{"formula": "a single Al adatom on Zn(0001)", "xc": "r2SCAN+rVV10", "minimum adatom–Zn distance in the ground-state adsorption geometry [Å]": 2.63, "height h at the preferred adsorption site, above the top atom of the clean surface [Å]": 2.07, "net Bader charge at the lowest-energy adsorption site [e]": 0.42, "adatom local spin magnetic moment, magnitude, by Hirshfeld analysis at the energetically most favourable site [μB]": 0.00}